Zn4As2Se (P-6m2) by PBEsol → enthalpy of formation -0.1 eV per atom
AgAlSSe (#160), (0001) plane strained biaxially by -1.5% by revPBE+D3(BJ) → frequency of the lowest Γ-point optical mode (negative values denote imaginary frequencies) 21.63 1/cm
LiIn (#166) by optB88-vdW → enthalpy of formation -0.2 eV per atom
CdInGaO4 (#160) by PBEsol → enthalpy of formation -1.6 eV per atom
WTi2VS8 (#35), (001) plane strained biaxially by +3.6% by PET-MAD-S 1.6 (machine-learned potential) → volume per atom 20 Å^3/atom
TiSSe, ultrathin sheet by SCAN → E_vac − E_CBM 5.8 eV
Li6Eu6As17 (#217) by PBE+U → largest on-site spin moment 6.710 μB
zinc-blende ZnS (F-43m) by Stillinger-Weber (force field) → longitudinal wave velocity of the polycrystalline aggregate 5.137 km/s, transverse wave speed c_T in a polycrystalline solid 2.309 km/s, θ_D from elastic constants 286.9 K [measured: longitudinal speed of sound 5.38 km/s (sphalerite, isotropic polycrystalline average), transverse speed of sound 2.56 km/s (sphalerite, mean value for mineral), Debye temperature 330 K (cubic)]